crystal; system; functional; remark; core-level V 2p3/2 binding-energy shift (relative to V bonded to O and 3 Cl in gaseous VOCl3) [eV]
α-cristobalite SiO2(101) with 4.9 single silanols per nm²; "V atom (in Cl2HOV; bonded to O and 2 Cl, and to O of the surface) of the adsorbed product of the step O-VCl3* + H2O → O-VCl2(OH)* + HCl (earlier: VCl4 binds at O-H and loses Cl as HCl), coverage 0.61 per nm²"; HSE06 ΔSCF on r2SCAN+rVV10 geometries; "not checked against measurements; the product may have lower forms; less sure, as electrons probably drifted into a level that the hole pulls down; about the mean of a spin-split line; less sure for a transition metal in a compound"; -1.90